Calculated properties

Within DFT-PBEsol, a neutral Al vacancy in Pt3Al (P4/mbm) (32-atom cell, Pt-rich) is found to have an E_form of 1.1 eV.
Within DFT-PBE, a neutral Se-on-Mo antisite defect (Se(Mo)) in WMoSe4 (P-6m2) (-1.2% biaxial (0001) strain, 24-atom supercell, elemental reference states) (remark: doubtful: it includes the strain energy of another functional's geometry) is found to have an E_form of 5.6 eV.